First-principles data

* zinc-blende ZnS(110), with one H2S for each top Zn, a third of them split into SH and H, band of the free S-H stretch of hydrogen-bonded SH2 bonded to Zn (mixed with the S-H stretch of SH bonded to Zn; one mode per cell), 1.2 nm² cell: rev-vdW-DF2 average length of the stretching bonds 1.360 angstrom
* overlayer of NH3 on Al-terminated NiAl(100), supercell area of 1.0 nm²: optB88-vdW//rev-vdW-DF2 (remark: not checked against measurements) average adsorption energy per adsorbate at a coverage of 1.0 nm⁻² (negative if bound) -1.30 eV, average adsorption energy per adsorbate at a coverage of 2.0 nm⁻² (negative if bound) -1.27 eV, average adsorption energy per adsorbate at a coverage of 3.0 nm⁻² (negative if bound) -1.23 eV, average adsorption energy per adsorbate at a coverage of 4.0 nm⁻² (negative if bound) -1.18 eV, average adsorption energy per adsorbate at a coverage of 5.0 nm⁻² (negative if bound) -1.06 eV, average adsorption energy per adsorbate at a coverage of 6.0 nm⁻² (negative if bound) -0.99 eV
* hexagonal V2AlC (vanadium aluminum carbide) (space group P6_3/mmc), N interstitial, most favorable position, N surrounded by 3 Al and 2 V atoms, supplied by NH3 decomposition with H2 evolution: r2SCAN+rVV10 on rescaled r2SCAN geometries (remark: not checked against measurements) solution energy E_sol excluding zero-point energy 0.09 eV, ΔE_sol (with r2SCAN ZPE correction) -0.32 eV
* polar orthorhombic (Pca21) ZrO2 with Sc on 3.12% of the cation sites and Cl on 1.56% of the anion sites, 0 GPa, one Zr31ScO63Cl quasirandom supercell, spatially uniform +P to −P switching, tetragonal pathway: PBEsol (remark: not checked against measurements) ΔEsw (switching barrier) 51.5 meV per formula unit, energy offset of the reversed-polarization state from the starting state, without dopant migration 8.6 meV per formula unit, half the switched polarization along c 53.6 μC/cm2
* gas-phase oxygen transfer Rh(acac)(cod) + N2O → RhO(acac)(cod) + N2, acac: acetylacetonate, cod: 1,5-cyclooctadiene: ωB97M-V//ωB97X-D3(BJ) (remark: this method missed its lab check on activation energies; spin-contaminated; a far lower saddle may exist) H(TS) − H(separated reactants) at 298 K on the singlet (S = 0) surface 160.3 kJ/mol
* V_N + F near the SiO2/GaN(1-100) interface, 0.5 Å deep in GaN, measured from interface 1: HSE06 (remark: one site in one model; includes a wider rearrangement of the stack; not checked against measurements) F binding energy at fixed charge state q = +2 (free-atom reference, positive = bound) 4.42 eV, F binding energy at fixed charge state q = +1 (free-atom reference, positive = bound) 3.88 eV
* hexagonal MoC (molybdenum monocarbide) (space group P-6m2), substitutional Pt on the C site, element-rich limits at μi = μi(pure element) or where a vacancy formation energy reaches zero, other compounds neglected: r²SCAN (remark: not checked against measurements) solution energy of Pt under Mo-rich conditions, relative to bulk Pt 6.53 eV, solution energy of Pt under C-rich conditions, relative to bulk Pt 6.96 eV
* bare θ-TaN(0001), ending in Ta, ordered monolayer of the carboxylic acid C11H5F17O2 (R-COOH → RCOO* + ½ H2, R = 1H,1H,2H,2H-perfluorodecyl), 3.84 molecules per nm², 2 per cell: r2SCAN+rVV10 on rev-vdW-DF2 geometries (remark: this kind of calculation missed its lab check; such changes were mostly too negative; a carboxylate has bent over, and binds through its carbon too) coating-induced work function change -0.75 eV